Within ωB97X-D3(BJ), gaseous RhI(CO)2⁻ (doublet, anion of: dicarbonyliodorhodium) is found to have a d(Rh–I) of 2.664 angstrom, a distance between the central Rh atom and a coordinating C atom of 1.850 angstrom, a ∠C–Rh–C of 94 degrees, a smallest ∠(C–Rh–I) of 127 degrees and a largest carbon–rhodium–iodine bond angle of 139 degrees.